Simulation summary

Within MACE-MPA-0 (machine-learned potential), La3YO8 (Cm) is found to have an average volume per atom of 15 Å³ per atom. Within PBEsol+DMFT, NbNi3 intermetallic (Fmmm) is found to have a calculated band-gap energy of 0.0 eV. gallium iron nitride (GaFeN8) (P-1) was studied in LDA (remark: doubtful: it includes the strain energy of another functional's geometry), where its E_f equals 0.1 eV per atom. When ZnGeN2 (Pna21) is measured, the refractive index is 2.46 (film, at 632.8 nm, along c, ellipsometry). orthorhombic ZnGeN2 (Pna21) (+0.75% biaxial strain in the (001) plane) was studied in GGA-PBEsol, where its lowest zone-center optical phonon frequency (negative if imaginary) equals 126.5 cm-1, its relative permittivity εr (electronic contribution, averaged over directions) equals 6.104 and its mean long-wavelength refractive index equals 2.471. GaBr2I (P63/mmc) was studied in MVS, where its calculated band-gap energy equals 1.3 eV. Within GGA-PBEsol, In2TeS (Pmn21) (+2% uniaxial strain along [001]) (remark: doubtful: it relaxed to a cell whose proportions differ from the given one's by over 8%) is found to have an ε(0) of 28. TiMo5Ir2 (P-4m2) was studied in r²SCAN, where its average volume per atom equals 15 Å³ per atom. Within HSE, cesium magnesium chloride (CsMg2Cl5) (C2) is found to have an average volume per atom of 35 Å³ per atom. Cu3AsS4 (P-43m) (biaxially strained by +3% in the (111) plane, cell otherwise fixed) was studied in optB86b-vdW, where its density of electronic states g(E) within roughly 0.2 eV on either side of the Fermi level equals 0.418 states/eV per atom. Within HSE, Au2B2STe2Se (C2) is found to have a calculated minimum direct energy gap of 1.337 eV. CsKBrI (R3m) was studied in PBEsol+D3, where its bulk elastic modulus equals 16 GPa. zirconium tantalum vanadium silicide (ZrTa2VSi2) (Cm) was studied in GGA-PBEsol, where its E_f equals -0.6 eV per atom. tantalum niobium vanadium carbide (TaNb2VC4) (P3m1) (constrained to the TaNb2SiC4 lattice) was studied in r²SCAN (remark: without LO-TO splitting), where its highest-frequency Γ mode without LO–TO splitting equals 670 cm-1. Within EAM (force field), TaNi5 intermetallic (F-43m) is found to have a bulk elastic modulus of 158 GPa. Within MN15-L, titanium vanadium silicide (Ti3VSi4) (Pmmm) is found to have a density of electronic states g(E) within roughly 0.2 eV on either side of the Fermi level of 0.567 states/eV per atom. Within LDA, AlB2-type titanium diboride ((10-10)-plane biaxial strain: +1.2%) is found to have a density of electronic states g(E) within roughly 0.2 eV on either side of the Fermi level of 0.141 states/eV per atom. MgZnSSe (R3m) ((10-10)-plane biaxial strain: -2.4%) was studied in optB86b-vdW+U, where its ΔE vs. the undeformed cell equals 8.070 meV/atom and its direction-averaged in-plane stress σip (positive for tension) equals -2.312 GPa. calcium oxide (CaO3) (Aea2) (biaxially strained by +1.5% in the (001) plane, cell otherwise fixed) was studied in GGA-PBEsol (remark: without LO-TO splitting), where its highest-frequency Γ mode without LO–TO splitting equals 921 cm-1. NbO-type molybdenum mononitride was studied in SCAN, where its density of electronic states g(E) within roughly 0.2 eV on either side of the Fermi level equals 0.352 states/eV per atom. When unstrained InPO4 (Cmcm) is measured, the band gap is 3.8 eV. Within AM05, indium phosphate (I4_1/amd) (constrained to the LuPO4 lattice) is found to have a calculated band-gap energy of 2.8 eV. In4GaPAs4 (R3m) was studied in HISS, where its CBM effective mass equals 0.06 mₑ. Within LDA, half-Heusler TiPtGe (F-43m) (at 12 GPa) is found to have an average volume per atom of 16 Å³ per atom. molybdenum zirconium selenide (Mo3ZrSe8) (P-3m1) was studied in rVV10, where its E_f equals -0.5 eV per atom. silicon disulfide (P4_2/nmc) was studied in HSE06+D3(BJ), where its calculated minimum direct energy gap equals 3.002 eV. Cs2Cd2SSe2 (C2/m) ((100)-plane biaxial strain: +2%) was studied in SevenNet-0+D3(BJ) (machine-learned potential) (remark: without LO-TO splitting), where its highest-frequency Γ mode without LO–TO splitting equals 285 cm-1. Within HSE, Ga2S2Se (Cc) is found to have a calculated minimum direct energy gap of 2.791 eV. Al5P2SbAs2 (C2) was studied in r²SCAN, where its direction-averaged hole mass mh (harmonic mean) equals 0.357 mₑ, its highest Γ-point phonon frequency of the simulation cell equals 414.7 cm-1 and its mixing enthalpy with respect to C2 Al5P2As3 and C2 Al5P2Sb3 equals 10.38 meV/atom. NbPSe (Immm) was studied in BEEF-vdW, where its density of electronic states g(E) within roughly 0.2 eV on either side of the Fermi level equals 0.481 states/eV per atom. Au4Se4Br3Cl (P1) was studied in HSE06+D3(BJ), where its transverse sound velocity vt of the polycrystalline aggregate equals 1.300 km/s and its Debye temperature (elastic) equals 145.4 K. scandium niobium oxide (Sc5Nb2O12) (C2/m) ((100)-plane biaxial strain: -0.5%) was studied in r²SCAN (remark: without LO-TO splitting), where its highest-frequency Γ mode without LO–TO splitting equals 793 cm-1. Within r²SCAN, TiZrGe (I4/mmm) is found to have an E_f of -0.5 eV per atom. ruthenium (Cmcm) was studied in GGA-PBEsol, where its density of electronic states g(E) within roughly 0.4 eV on either side of the Fermi level equals 0.799 states/eV per atom.